formula	space group	functional	mean atomic volume [Å³/atom]
cesium vanadium nitride CsVN₂	Fd3̄m	PET-OMAD-S (machine-learned potential)	18
ordered Hf₀.₅Ti₀.₅Se₀.₇₅S₁.₂₅	P1	r2SCAN+rVV10	22